Simulation summary

CdSnPb<sub>2</sub>Te<sub>4</sub> (space group C2/m, No. 12) was studied in SevenNet-l3i5 (machine-learned potential), where its shear modulus (Hill average) equals 18.04 GPa, its Young's modulus (Hill average) equals 46.96 GPa, its Poisson's ratio (Hill average) equals 0.302, its longitudinal speed of sound in a polycrystal equals 2.956 km/s, its transverse speed of sound in a polycrystal equals 1.575 km/s and its elastic Debye temperature equals 163.3 K.

Within LDA, IrSeF (space group P3m1, No. 156) (using the IrSF cell parameters) (remark: doubtful: it relaxed to a cell whose proportions differ from the given one's by over 8%) is found to have a shear modulus (Hill average) of 41.93 GPa, a Young's modulus (Hill average) of 114.8 GPa, an elastic constant C11 of 271.7 GPa, an elastic constant C12 of 129.7 GPa, an elastic constant C13 of 126.3 GPa and an elastic constant C33 of 133.1 GPa.